Calculated properties

zinc-blende Si0.5Ge0.5, V_Ge, an ordered alloy, charge -1, spin 1/2, about Cs symmetry, nucleus: Si with 4 Ge at 2.40 Å, 4.1 Å from the atom with the most spin, mean of 2 alike by r2SCAN on HSE06 geometries (remark: a lower, rearranged state exists; the state is in doubt; the ground state is unsure; the isotropic part lacks core polarization) → isotropic ²⁹Si hyperfine parameter A_iso -13.9 MHz, ²⁹Si dipolar hyperfine coupling T (A∥ = a_iso + 2T) -2.64 MHz
4H-CSi, Mg_Si-H_i complex, 4H polytype, charge +1, spin 1, on the quasi-cubic site of Si, about Cs symmetry, nucleus: Si with 4 C at 1.86 to 1.88 Å, 1.86 Å from the atom with the most spin, mean of 2 alike by PBEsol on HSE06 geometries (remark: the isotropic part lacks core polarization) → isotropic ²⁹Si hyperfine parameter A_iso 7.03 MHz, ²⁹Si dipolar hyperfine coupling T (A∥ = a_iso + 2T) -0.47 MHz
alpha-quartz O2Si (space group P3_221), Ag_Si, charge 0, spin 1/2, about C2 symmetry, nucleus: Si with 4 O at 1.60 to 1.62 Å, 3.6 Å from the atom with the most spin, mean of 2 alike by DD-PBE0 on HSE06 geometries (remark: HSE06, which gave the structure, may spread the hole too far; the isotropic part lacks core polarization) → isotropic ²⁹Si hyperfine parameter A_iso -6.71 MHz, ²⁹Si dipolar hyperfine coupling T (A∥ = a_iso + 2T) -0.45 MHz
diamond cubic Si (space group Fd-3m), C on Si's site next to a vacancy of Si, charge +1, spin 1/2, about C3v symmetry, nucleus: Si with 4 Si at 2.35 to 2.36 Å, 6.16 Å from the atom with the most spin, mean of 3 alike by DD-PBE0 on HSE06 geometries (remark: sensitive to the k-mesh; the isotropic part lacks core polarization) → isotropic ²⁹Si hyperfine parameter A_iso -2.25 MHz, ²⁹Si dipolar hyperfine coupling T (A∥ = a_iso + 2T) -1.40 MHz